Simulation summary

Q: What does HSE06 give for the neutral nickel vacancy (V_Ni) in orthorhombic NiPS (Pca2_1, no. 29) (24-site supercell)?
A: The N(E) within ~0.4 eV of E_F is 0.341 states/eV per atom.

Q: What does HISS give for bismuth substituting for scandium (Bi_Sc) in hexagonal Sc2AsSe (P6_3/mmc, no. 194) (6.25% Bi substitution)?
A: The N(E) within ~0.4 eV of E_F is 0.351 states/eV per atom.

Q: What does PBEsol give for a neutral Ti vacancy (14-fold site) in Ti3Ru4Al (Pmmm) (32-atom cell)?
A: The N(E) within ~0.4 eV of E_F is 0.585 states/eV per atom.

Q: What does HSE06 give for a neutral nickel-on-arsenic antisite defect (Ni_As) (site 2 of 3) in tetragonal Ca2Pd3NiAs4 (P-4m2, no. 115) (30-site supercell)?
A: The N(E) within ~0.4 eV of E_F is 0.402 states/eV per atom.

Q: What does BEEF-vdW give for monoclinic Zr3Pt2Ni (P2_1/m, no. 11)?
A: The N(E) within ~0.4 eV of E_F is 0.775 states/eV per atom.

Task: estimate the r2SCAN+SOC result for monoclinic Hf2ZrW3C6 (C2/m, no. 12).
Answer: N(E) within ~0.4 eV of E_F 0.271 states/eV per atom

Task: estimate the r2SCAN+D3(BJ) result for neutral carbon at an interstitial site (C_i) in hexagonal HfTaPd6 (P6_3/mmc, no. 194) (32-site supercell).
Answer: N(E) within ~0.4 eV of E_F 0.325 states/eV per atom

Q: What does HSE06 give for a neutral magnesium-on-lanthanum antisite defect (Mg_La) in hexagonal Mg4LaCu (P-62m, no. 189) (54-site supercell)?
A: The N(E) within ~0.4 eV of E_F is 0.489 states/eV per atom.

Task: estimate the r2SCAN result for the neutral nitrogen vacancy (V_N) in orthorhombic K2CuPbN6O12 (Fmmm, no. 69) (44-site supercell) (remark: doubtful: this method may have relaxed the cell to another structure than the given one).
Answer: N(E) within ~0.4 eV of E_F 0.072 states/eV per atom, spin polarization ratio near the Fermi energy -80.16 % and maximum spin magnetic moment on a single atom 0.540 Bohr magnetons

Q: What does HSE06 give for Hf substituting for Y (next to 4 Al and 4 Zn) in Y4ZnAl3 (P4/mmm) (12.5% Hf)?
A: The N(E) within ~0.4 eV of E_F is 0.360 states/eV per atom.

Q: What does HSEsol give for trigonal PdNi2Au3Sn6 (P-3m1, no. 164)?
A: The N(E) within ~0.4 eV of E_F is 0.335 states/eV per atom.

Task: estimate the PBEsol result for ruthenium substituting for cobalt (Ru_Co) (next to 6 Co, 1 Mg and 7 Ti) in rhombohedral MgTi3Co4 (R-3m, no. 166) (1/16 substitution).
Answer: N(E) within ~0.4 eV of E_F 0.755 states/eV per atom, spin polarization ratio near the Fermi energy 19.14 %, total spin magnetic moment of the cell 5.804 Bohr magnetons and maximum spin magnetic moment on a single atom 0.588 Bohr magnetons

Q: What does PBEsol give for titanium substituting for hafnium (Ti_Hf) in cubic MgHfFe4 (F-43m, no. 216) (1/4 substitution) (remark: doubtful)?
A: The N(E) within ~0.4 eV of E_F is 0.842 states/eV per atom, the spin polarization ratio near the Fermi energy is 2.92 %, the total spin magnetic moment of the cell is 22.33 Bohr magnetons and the maximum spin magnetic moment on a single atom is 1.578 Bohr magnetons.

Q: What does PBEsol give for Bi substituting for Pd in kotulskite (PdTe) (P63/mmc) (6.25% Bi)?
A: The N(E) within ~0.4 eV of E_F is 0.520 states/eV per atom.

Q: What does HSE06 give for rhombohedral LaCr6S8 (R-3, no. 148)?
A: The N(E) within ~0.4 eV of E_F is 0.278 states/eV per atom.

Q: What does r2SCAN+SOC give for monoclinic HfTaNbWC4 (Cm, no. 8)?
A: The N(E) within ~0.4 eV of E_F is 0.305 states/eV per atom.

Task: estimate the PBEsol result for the neutral copper vacancy (V_Cu) (site 4 of 5) in orthorhombic LaCu10In (Pmmm, no. 47) (24-site supercell).
Answer: N(E) within ~0.4 eV of E_F 0.416 states/eV per atom

Task: estimate the LDA result for Ca2AlGa7 (C222).
Answer: N(E) within ~0.4 eV of E_F 0.256 states/eV per atom

Q: What does HSE06 give for the neutral silicon vacancy (V_Si) (site 1 of 4) in triclinic Sn7Ge3Si4 (P1, no. 1) (42-site supercell) (remark: doubtful: a label or description may not fit the structure that was computed)?
A: The N(E) within ~0.4 eV of E_F is 0.175 states/eV per atom.

Q: What does MS2 give for rutile-type IrO2?
A: The N(E) within ~0.4 eV of E_F is 0.471 states/eV per atom.

Task: estimate the PBEsol result for palladium substituting for silver (Pd_Ag) (next to 5 Ag, 4 Sc and 1 Ti) in tetragonal ScTiAg4 (P4/mmm, no. 123) (1/16 substitution).
Answer: N(E) within ~0.4 eV of E_F 0.520 states/eV per atom, spin polarization ratio near the Fermi energy 12.83 %, total spin magnetic moment of the cell 2.293 Bohr magnetons and maximum spin magnetic moment on a single atom 0.501 Bohr magnetons

Q: What does TM give for hafnium substituting for calcium (Hf_Ca) in trigonal ordered Ba0.5Ca0.5PtGa (P-3m1, no. 164) (1/4 substitution)?
A: The N(E) within ~0.4 eV of E_F is 0.628 states/eV per atom.

Q: What does r2SCAN give for a neutral C interstitial in Sc4PdGa3 (Pmm2) (32-atom cell)?
A: The N(E) within ~0.4 eV of E_F is 0.630 states/eV per atom.

Q: What does r2SCAN give for cubic Y3NpSb4 (Pm-3m, no. 221)?
A: The N(E) within ~0.4 eV of E_F is 0.544 states/eV per atom, the spin polarization ratio near the Fermi energy is 77.60 %, the maximum spin magnetic moment on a single atom is 3.659 Bohr magnetons and the mixing energy relative to NpSb and YSb in the Fm-3m structure is 4.055 meV atom⁻¹.